Pb₆S₃SeTe₂ (space group C2/m), applied [010]–[100] shear of +1.8% | hybrid DFT (HSE06) | theoretical band gap: 0.87 eV